| Compound | System | Functional | Remark | Principal ²⁷Al hyperfine coupling of smallest magnitude [MHz] | ²⁷Al principal hyperfine constant A$_{ii}$ (middle in magnitude) [MHz] | Largest-magnitude principal component of A(²⁷Al) [MHz] |
|---|---|---|---|---|---|---|
| sapphire (Al$_{2}$O$_{3}$) | C at the Al position ($\mathrm{C_{Al}}$), charge +2, spin 1/2, about C1 symmetry, nucleus: Al with 6 O at 1.86 to 2.02 Å, 2.02 Å from the atom with the most spin | DFT-HSE06 | the isotropic part lacks core polarization | -8.83 | -11.5 | -11.7 |
| 2H-AlN | N-site vacancy ($\mathrm{V_{N}}$), charge +2, spin 1/2, about C3v symmetry, nucleus: Al with 4 N at 1.88 to 1.89 Å, 3.14 Å from the atom with the most spin | DFT-HSE06 | the isotropic part lacks core polarization | 8.82 | 8.82 | 9.97 |